Simulation summary

MACE-MPA-0 (machine-learned potential) gives the (110) surface of TiFeSb (F-43m) (4.2 Å film) a surface energy of 1.44 J/m2. DFT (PBEsol) gives the Hf5 N6 Zr1 (100) surface (C2/m) (t$_{film}$ = 13.5 Å) a surface energy of 1.67 J/m2. DFT (PBEsol) gives the F1 N1 Sr1 Zn1 (100) surface (P4/nmm) (t$_{film}$ = 3.7 Å) a surface energy of 0.70 J/m2. DFT (r2SCAN) predicts that the (10-10) surface of dhcp Co (P63/mmc) (8.6 Å film) (remark: doubtful: it includes the strain energy of another functional's geometry) has a surface energy of 2.42 J/m2. When Co (Fm-3m) is measured, the mean surface energy is 1.95 J/m² (solid-vapour, near melting point).